DFT results

bare Cu(111) surface, reaction [C6H6N]* + SiH(NMe2)3 → NMe2* + [C6H6N]SiH(NMe2)2 (SiH(NMe2)3 = tris(dimethylamino)silane) at a full inhibitor layer of aniline (bound by aniline → C6H6N* + ½ H2; 5.4 per nm²), in-plane cell area 1.48 nm², pressure of the gas 10 Pa
functional: transition-state theory on r²SCAN+rVV10
remark: not checked against measurements; a higher saddle may lie on the way; a surface atom is drawn up, over an unknown barrier; an inhibitor lifts off the surface, over an unknown barrier; from a constrained structure, not a true saddle; with estimated vibrations
log10 of the net rate per site in s⁻¹, ignoring competing reactions (150 °C): -25.6
log10 of the net rate per site in s⁻¹, ignoring competing reactions (250 °C): -21.2
log10 of the net rate per site in s⁻¹, ignoring competing reactions (350 °C): -18.1

bare TiC(100), reaction HfCp(NMe2)3 → C11H22HfN3* + H* (by C-H scission; HfCp(NMe2)3 = (cyclopentadienyl)tris(dimethylamido)hafnium), 1.21 nm² cell
functional: optB88-vdW//r²SCAN+rVV10
remark: r2SCAN+rVV10 missed its lab check on barriers
activation barrier (from the adsorbed state): 1.15 eV
transition-state energy (relative to the separated reactants): -0.45 eV

aminated monoclinic HfO2(001), with 3.8 bridging NH2 and 3.8 bridging OH per nm², reaction Mo(CO)6 → Mo(CO)5* + CO, 1.06 nm² cell
functional: HSE06-D3(BJ)//r²SCAN+rVV10
remark: r2SCAN+rVV10 missed its lab check on barriers; the slab has a lower form
activation barrier (from the adsorbed state): 1.33 eV
transition-state energy (relative to the separated reactants): 0.57 eV

w-CoO(0001) with a bridging OH density of 5.7 × 10¹⁴ cm⁻² (Co native oxide model), reaction [C4H10O3P]* + Ru(tmm)(CO)3 → [C4H10O3P]Ru(tmm)(CO)2* + CO (Ru(tmm)(CO)3 = tricarbonyl(trimethylenemethane)ruthenium) at a full inhibitor layer of butylphosphonic acid (bound by BuPO3H2 → PC4H10O3* + H*; 2.8 per nm²), in-plane cell area 1.40 nm², pressure of the gas 10 Pa
functional: transition-state theory on rev-vdW-DF2//r²SCAN+rVV10
remark: not checked against measurements; an unconfirmed saddle; this method nearly closes the oxide's gap; with estimated vibrations
Arrhenius activation energy of the reaction from the adsorbed state (250 °C): 1.82 eV
log10 of the rate constant of the reaction from the adsorbed state in s⁻¹ (250 °C): -4.5
log10 of the reverse rate constant in s⁻¹ (250 °C): 9.4
log10 of the reaction probability per collision (250 °C): -18.1

bare Mo(110) surface, tris(tert-butoxy)(hydroxy)silane adsorbed on a full inhibitor layer of aniline (bound by aniline → C6H6N* + ½ H2; 2.6 per nm²), 1.54 nm² periodic slab model
functional: transition-state theory on rev-vdW-DF2//r²SCAN+rVV10
remark: not checked against measurements; with estimated vibrations
Arrhenius activation energy of molecular desorption (250 °C): 0.73 eV
log10 of the rate constant of molecular desorption in s⁻¹ (150 °C): 11.0
log10 of the rate constant of molecular desorption in s⁻¹ (250 °C): 12.7

amorphous SiO$_{2}$ with 4.1×10¹⁴ OH/cm², reaction [C8H17O3P]H* + HfCl4 → [C8H17O3P]HfCl3* + HCl at a full inhibitor layer of octylphosphonic acid (bound by OctPO3H2 + OH* → PC8H18O3* + H2O; 4.1 per nm²), less one molecule per cell,, 1.45 nm² periodic slab model
functional: rev-vdW-DF2//r²SCAN+rVV10
remark: not checked against measurements; a higher saddle may lie on the way; from a constrained structure, not a true saddle; one patch of a glass that a learned potential made; the products lie above the transition state; the reference layer relaxed to a lower form; the slab has a lower form
transition-state energy (relative to the separated reactants): -0.14 eV

bare cubic TaN(100), distorted, reaction MoO2(acac)2 → C10H13MoO6* + H* (by C-H scission, with the H going to the surface's N; MoO2(acac)2 = bis(acetylacetonato)dioxomolybdenum), 1.54 nm² periodic slab model
functional: optB88-vdW//r²SCAN+rVV10
remark: r2SCAN+rVV10 missed its lab check on barriers; a structure isn't fully relaxed; crowded by its periodic images; its electronic state is in doubt; other bonds change too; the ideal slab's distortion is peculiar to this cell
transition-state energy (relative to the separated reactants): -6.39 eV

hydroxylated hexagonal La2O3(0001), with 10.0 OH per nm², reaction O-H* + HfCl4 → O-HfCl3* + HCl at a full inhibitor layer of butanethiol (bound by BuSH + OH* → C4H9S* + H2O; 5.8 per nm²), 1.20 nm² cell
functional: rev-vdW-DF2//r²SCAN+rVV10
remark: not checked against measurements; a higher saddle may lie on the way; from a constrained structure, not a true saddle; other bonds change too; the slab has a lower form; the surface has many forms, and lower ones may exist
transition-state energy (relative to the separated reactants): 2.00 eV
activation barrier (from the adsorbed state): 2.31 eV
shift of the transition-state energy by the inhibitor (inhibited less uninhibited surface, each at its best site): 4.09 eV

clean (100)-oriented TiN surface, reaction MoO2Cl2 → MoO2Cl* + Cl* at a full inhibitor layer of 1,3-diisopropylimidazol-2-ylidene (bound by IiPr → C9H15N2* + ½ H2; 1.7 per nm²), 1.78 nm² periodic slab model
functional: rev-vdW-DF2//r²SCAN+rVV10
remark: not checked against measurements; its electronic state is in doubt
reaction energy (from the separated reactants to the adsorbed products): -2.88 eV

bare W(110), reaction C8H20NSi* → CH2* + C7H18NSi* at a full inhibitor layer of butyl(dimethylamino)dimethylsilane (bound by SiMe2(nBu)(NMe2) → SiC8H20N* + ½ H2; 2.0 per nm²), 1.48 nm² cell
functional: transition-state theory on optB88-vdW//r²SCAN+rVV10
remark: r2SCAN+rVV10 missed its lab check on layers' densities and losses; faster ways of decomposing weren't searched; the product can fall back, so it assumes a further step that takes 1 s; the products may lie far above their lowest places; with estimated vibrations
log10 of the net rate per site in s⁻¹, ignoring competing reactions (150 °C): 8.6
log10 of the net rate per site in s⁻¹, ignoring competing reactions (250 °C): 6.8
log10 of the net rate per site in s⁻¹, ignoring competing reactions (350 °C): 5.6
log10 of the net rate per site in s⁻¹, ignoring competing reactions (450 °C): 4.7

amorphous Si3N4 with 4.3 F and 4.3 NH per nm², bis(ethylcyclopentadienyl)ruthenium adsorbed, 1.16 nm² cell
functional: transition-state theory on HSE06-D3(BJ)//r²SCAN+rVV10
remark: not checked against measurements; crowded by its periodic images; one patch of a glass that a learned potential made; the slab has a lower form
Arrhenius activation energy of molecular desorption (250 °C): 0.89 eV
log10 of the rate constant of molecular desorption in s⁻¹ (150 °C): 6.7
log10 of the rate constant of molecular desorption in s⁻¹ (250 °C): 8.8
log10 of the rate constant of molecular desorption in s⁻¹ (350 °C): 10.1
log10 of the rate constant of molecular desorption in s⁻¹ (450 °C): 11.1

bare Ru(0001), bis(cyclopentadienyl)cobalt adsorbed on a full inhibitor layer of bis(dimethylamino)dimethylsilane (bound by SiMe2(NMe2)2 → SiC6H17N2* + ½ H2; 1.9 per nm²), less one molecule per cell,, 1.57 nm² cell
functional: r²SCAN+rVV10
shortest distance from the molecule's C to the surface's Ru: 2.23 Å
height of the precursor's Co above the undisturbed layer's top heavy atom: -0.8 Å
net Bader charge of the adsorbed molecule: -0.49 e

model ruthenium native oxide, disordered RuO$_{2}$ on Ru(0001), OH density 3.8 per nm², tetrakis(dimethylamido)hafnium adsorbed on a full inhibitor layer of acetylacetone (enol) (bound by Hacac + OH* → C5H7O2* + H2O; 2.5 per nm²), less one molecule per cell,, 1.57 nm² periodic slab model
functional: transition-state theory on optB88-vdW//r²SCAN+rVV10
remark: not checked against measurements; its electronic state is in doubt; one patch of a glass that a learned potential made; with estimated vibrations
Arrhenius activation energy of molecular desorption (250 °C): 1.66 eV
log10 of the rate constant of molecular desorption in s⁻¹ (150 °C): -0.7
log10 of the rate constant of molecular desorption in s⁻¹ (250 °C): 3.1
log10 of the rate constant of molecular desorption in s⁻¹ (350 °C): 5.6

hydroxylated monoclinic ZrO2(-111), with 4.5 bridging OH per nm², reaction Ru(acac)2(CO)2 → Ru(acac)(CO)2* + acac* (Ru(acac)2(CO)2 = bis(acetylacetonato)dicarbonylruthenium), 1.33 nm² cell, gas at 10 Pa
functional: transition-state theory on HSE06-D3(BJ)//r²SCAN+rVV10
remark: r2SCAN+rVV10 missed its lab check on sticking probabilities; a higher saddle may lie on the way; crowded by its periodic images; includes a rearrangement of the surface; the adsorbed molecule has a nearly broken bond; the product can fall back, so it assumes a further step that takes 1 s
log10 of the net rate per site in s⁻¹, ignoring competing reactions (150 °C): -0.9
log10 of the net rate per site in s⁻¹, ignoring competing reactions (250 °C): 1.5
log10 of the net rate per site in s⁻¹, ignoring competing reactions (350 °C): 1.4
log10 of the net rate per site in s⁻¹, ignoring competing reactions (450 °C): -0.5

dimerized Ge(100)-(2×1) surface saturated with one H atom per dimer atom, reaction MoOCl4 → MoOCl3* + Cl*, 1.28 nm² periodic slab model
functional: rev-vdW-DF2//r²SCAN+rVV10
remark: not checked against measurements
reaction energy (from the separated reactants to the adsorbed products): -0.06 eV

OH-covered Cu$_{2}$O(100) (5.6 bridging OH per nm²), a model for native Cu oxide, reaction Si(nPr)(OMe)3 → Si(nPr)(OMe)2* + OMe* (with one of the surface's OH pulled off it and onto the Si in the product's settled form, so that the unit has no bond to the surface; Si(nPr)(OMe)3 = trimethoxy(propyl)silane), 1.43 nm² periodic slab model
functional: rev-vdW-DF2//r²SCAN+rVV10
remark: not checked against measurements; a product has no bond to the surface, and might desorb
reaction energy (from the separated reactants to the adsorbed products, with the surface annealed): -1.02 eV

amorphous MoO$_{3}$ with 4.1 OH/nm² (model of the native oxide on Mo), reaction Ru(tmm)(CO)3 → Ru(tmm)(CO)2* + CO (Ru(tmm)(CO)3 = tricarbonyl(trimethylenemethane)ruthenium) at a full inhibitor layer of ethanol (bound by EtOH + OH* → C2H5O* + H2O; 3.4 per nm²), less one molecule per cell,, 1.46 nm² periodic slab model
functional: HSE06-D3(BJ)//r²SCAN+rVV10
remark: not checked against measurements; one patch of a glass that a learned potential made
reaction energy (from the separated reactants to the adsorbed products): 0.72 eV
reaction energy (from the separated reactants to the separated products): 0.87 eV

bare Co(0001) surface, reaction CoCp(CO)2 → Co(CO)2* + C5H5* (CoCp(CO)2 = dicarbonyl(cyclopentadienyl)cobalt) at a full inhibitor layer of butanethiol (bound by BuSH → C4H9S* + ½ H2; 6.1 per nm²), 1.47 nm² periodic slab model
functional: rev-vdW-DF2//r²SCAN+rVV10
remark: not checked against measurements; the inhibitors move aside, over an unknown barrier; the top may be a constrained point on the way into the layer
transition-state energy (relative to the separated reactants): 3.82 eV
shift of the transition-state energy by the inhibitor (inhibited less uninhibited surface, each at its best site): 6.06 eV

amorphous Ta$_{2}$O$_{5}$ with an OH density of 4.7 nm⁻², functionalized through Ru(chd)(CO)$_{3}$ → Ru(chd)(CO)$_{2}$* + CO, chd = cyclohexadiene, reaction Ru(chd)(CO)2* + H2 → RuH(CO)2(chd·H)* (and then RuC8H10O2 leaves to the gas), in-plane cell area 1.27 nm², pressure of the gas 10 Pa
functional: transition-state theory on r²SCAN+rVV10
remark: not checked against measurements; a higher saddle may lie on the way; a lower path may exist; one patch of a glass that a learned potential made; the precursor's own reaction is doubtful; the saddle may be that of another motion; the slab has a lower form
log10 of the prefactor of the reaction from the adsorbed state in s⁻¹ (250 °C): 11.5
log10 of the rate constant of the reaction from the adsorbed state in s⁻¹ (250 °C): 3.7

(110)-oriented silicon terminated with one hydrogen per topmost surface atom, bis(cyclopentadienyl)ruthenium adsorbed, 1.25 nm² periodic slab model
functional: r²SCAN+rVV10
change in the cell's dipole moment on adsorption (positive if its positive end points outward): 0.07 e Å
zero-point correction to the adsorption energy: 0.01 eV
harmonic entropy of adsorption (250 °C, 1 bar): -155 J/(mol K)

(3 OH + 1 H$_{2}$O) per 4 top Ga atoms on GaN(0001), reaction O-H* + HfCl4 → O-HfCl3* + HCl, 1.05 nm² periodic slab model
functional: r²SCAN+rVV10
remark: not checked against measurements; other bonds change too; the polar slab has an unscreened field; the slab has a lower form
reaction energy (from the separated reactants to the adsorbed products): -2.06 eV
reaction energy (from the separated reactants to the separated products): -1.71 eV
desorption energy of the gaseous product: 0.34 eV